Computed values

According to Boltzmann equation in r2SCAN, with Hf's mass set to 91.2, SrHfP<sub>2</sub> in #166 (temperature: 350, mass of: Hf, mass: 91.2) (remark: without scattering by electrons; metallic, and in good metals electrons carry most of the heat; the lattice part leaves out scattering by electrons, so may be too high) has a directionally averaged κ<sub>L</sub> at 350 K from the r2SCAN phonon BTE with one element's mass altered of 9.04 W m⁻¹ K⁻¹, a r2SCAN Boltzmann-transport lattice thermal conductivity κ<sub>l</sub> along the best-conducting direction at 350 K after mass substitution on one element of 9.18 W m⁻¹ K⁻¹, a lattice thermal conductivity along the least conductive direction at 350 K (BTE, r2SCAN, one element's atomic mass modified) of 8.76 W m⁻¹ K⁻¹, a ratio of maximum to minimum directional lattice thermal conductivity at 350 K from the Boltzmann transport equation with r2SCAN and an altered atomic mass for one element of 1.05, an isotopically pure average lattice thermal conductivity at 350 K (r2SCAN, BTE, one element's mass changed) of 9.12 W m⁻¹ K⁻¹ and a κ<sub>L</sub> along a at 350 K (BTE, r2SCAN, one element's mass modified) of 9.18 W m⁻¹ K⁻¹.